First-principles data

PBE predicts that Li3Ni4NbO8 (lithium nickel niobium oxide) in C2/m, monoclinic (spins alternating (010) planes) (remark: doubtful) has a DOS spin polarization near EF of 39.51 %.
PBEsol predicts that inverse spinel ferrosoferric oxide (+1.6% biaxial strain in the (001) plane) (remark: doubtful: the average over energy may be far from the value at the Fermi level itself, and can even change the other way) has a DOS spin polarization near EF of -74.39 %.
LDA gives GaO2Se2V in P-6m2, hexagonal a DOS spin polarization near EF of -31.49 % and a largest atomic spin magnetic moment of 0.431 Bohr magnetons.
PBE gives SrVO3 (strontium vanadium oxide) in Pm-3m, cubic (on the lattice of SrMoO3) (remark: doubtful: the k-mesh, or the interpolation on it, may be too coarse) a DOS spin polarization near EF of 25.40 % and a largest atomic spin magnetic moment of 0.376 Bohr magnetons.
PBE gives LiCo6B4 in P-6m2 (on the lattice of LiCo6P4) a DOS spin polarization near EF of -57.19 % and a largest atomic spin magnetic moment of 1.267 Bohr magnetons.
PBEsol gives a nanosheet of HfVSe4 (hafnium vanadium selenide) a DOS spin polarization near EF of 72.18 % and a largest atomic spin magnetic moment of 1.164 Bohr magnetons.
PBEsol gives a nanosheet of VS2 (vanadium disulfide) (+3% uniaxial strain in its plane, at right angles to a shortest lattice vector) a DOS spin polarization near EF of -15.83 %, a largest atomic spin magnetic moment of 0.718 Bohr magnetons, a total energy per atom referenced to zero strain of 7.282 meV/atom and a 2D uniaxial stress σ (positive in tension) of 2.806 N/m.
PBE predicts that a nanosheet of VSe2 (vanadium diselenide) (+1.5% biaxial strain in its plane) (remark: not the ground state) has a DOS spin polarization near EF of -4.37 %, a largest atomic spin magnetic moment of 0.811 Bohr magnetons, a total energy per atom referenced to zero strain of 3.056 meV/atom and an avg. in-plane σ2D (tension > 0) of 1.011 N/m.
PBE predicts that the Li-Dy-In compound Li2DyIn in Fm-3m, cubic has a DOS spin polarization near EF of -94.08 % and a largest atomic spin magnetic moment of 4.603 Bohr magnetons.
PBE predicts that HfTaV2S8 (hafnium tantalum vanadium sulfide) in P2/m, monoclinic has a DOS spin polarization near EF of 47.44 % and a largest atomic spin magnetic moment of 1.049 Bohr magnetons.
vdW-DF gives C2Si2SnTi in P3m1, trigonal (at 4 GPa) (remark: doubtful) a DOS spin polarization near EF of 21.66 %.
LDA predicts that the Ti-Ta-Co compound Ti2TaCo3 in P4/mmm, tetragonal (on the lattice of Ti2TaRu3) (remark: doubtful) has a DOS spin polarization near EF of -4.51 % and a largest atomic spin magnetic moment of 0.107 Bohr magnetons.
PBE gives MnO2PrS in P4/mmm, tetragonal a DOS spin polarization near EF of 93.08 % and a largest atomic spin magnetic moment of 3.359 Bohr magnetons.
r²SCAN gives EuSnN2 (europium tin nitride) in P3m1, trigonal (-0.8% biaxial strain in the (0001) plane) (remark: doubtful) a DOS spin polarization near EF of 84.67 %.
PBE gives MoO8Sb2Ta in I-4, tetragonal (remark: doubtful: the average over energy may be far from the value at the Fermi level itself, and can even change the other way) a DOS spin polarization near EF of 55.77 %.
PW91 gives Na2ZnMnO4 (sodium zinc manganese oxide) in P-6m2, hexagonal (remark: doubtful) a DOS spin polarization near EF of 94.89 % and a largest atomic spin magnetic moment of 2.816 Bohr magnetons.
PBEsol gives cubic Laves phase Fe2Zr a DOS spin polarization near EF of -15.31 % and a largest atomic spin magnetic moment of 1.816 Bohr magnetons. Measurements on it find an ordered moment of 1.56 μB (MgCu2 type, for Fe).
rev-vdW-DF2 gives H2CoO2 in P-3m1 a DOS spin polarization near EF of -99.88 % and a largest atomic spin magnetic moment of 2.612 Bohr magnetons.
r²SCAN predicts that Mn2P (dimanganese phosphide) in P-62m, hexagonal (spins ferromagnetic) has a DOS spin polarization near EF of -75.58 % and a largest atomic spin magnetic moment of 3.076 Bohr magnetons. Measurements on Mn2P (hexagonal, P-62m) find an ordered moment of 1.68 μB (for Mn, 4.2 K, Mn II site).
PBE gives Cl2MnS4Sc2 in I4/mmm, tetragonal (+2.25% shear strain between [110] and [001]) (remark: doubtful: the average over energy may be far from the value at the Fermi level itself, and can even change the other way) a DOS spin polarization near EF of 93.20 %.
PBEsol predicts that Bi2RuFeO6 (bismuth ruthenium iron oxide) in R3, rhombohedral (-1% biaxial strain in the (0001) plane) has a DOS spin polarization near EF of 24.35 %, a largest atomic spin magnetic moment of 3.595 Bohr magnetons, a total energy per atom referenced to zero strain of 1.746 meV/atom and an average in-plane normal stress (+ tensile, − compressive) of -2.203 GPa.
PBE predicts that a nanosheet of VTe2 (vanadium ditelluride) has a DOS spin polarization near EF of -20.70 %.
r²SCAN gives CaTiCd4Sb4 (calcium titanium cadmium antimonide) in P2/m, monoclinic a DOS spin polarization near EF of 61.44 % and a largest atomic spin magnetic moment of 1.502 Bohr magnetons.
r²SCAN gives Li2VF6 in P-3m1 a DOS spin polarization near EF of 100 % and a largest atomic spin magnetic moment of 1.005 Bohr magnetons.
PBE gives Sr3HfRuO7 (strontium hafnium ruthenium oxide) in I4mm, tetragonal (-0.8% biaxial strain in the (001) plane) a DOS spin polarization near EF of -37.89 %, a largest atomic spin magnetic moment of 1.376 Bohr magnetons, a total energy per atom referenced to zero strain of 1.451 meV/atom and an average in-plane normal stress (+ tensile, − compressive) of -2.111 GPa.
r²SCAN predicts that Fe3NiSb3As5 in Pm has a DOS spin polarization near EF of -31.37 % and a largest atomic spin magnetic moment of 1.396 Bohr magnetons.
PBE predicts that Ge3Ru8Si in P-6m2, hexagonal has a DOS spin polarization near EF of -21.57 % and a largest atomic spin magnetic moment of 0.921 Bohr magnetons.
PBEsol gives the Dy-Fe-Pd compound DyFePd4 in P-6m2, hexagonal (on the lattice of DyFeNi4) a DOS spin polarization near EF of -57.68 % and a largest atomic spin magnetic moment of 4.673 Bohr magnetons.
PBEsol predicts that HfRuTi2O8 (hafnium ruthenium titanium oxide) in P2, monoclinic (on the lattice of HfZrTi2O8) (remark: doubtful: the average over energy may be far from the value at the Fermi level itself, and can even change the other way) has a DOS spin polarization near EF of -73.27 %.
PBE gives NbMoCo6 in P-6m2 (remark: doubtful) a DOS spin polarization near EF of -1.77 %.
r²SCAN predicts that Na2ZnVO4 (sodium zinc vanadium oxide) in P-6m2, hexagonal (remark: doubtful) has a DOS spin polarization near EF of -19.35 % and a largest atomic spin magnetic moment of 0.225 Bohr magnetons.
PBEsol gives Mn3InN (manganese indium nitride) in Pm-3m, cubic a DOS spin polarization near EF of -44.37 % and a largest atomic spin magnetic moment of 1.086 Bohr magnetons.